Calculated properties

Q: What does PET-OMAD-S (machine-learned potential) give for a (0 1 0)-oriented surface of SiGe2N4 (P2_1/m) (4.5 Å thick layer)?
A: The surface energy is 2.40 J/m2.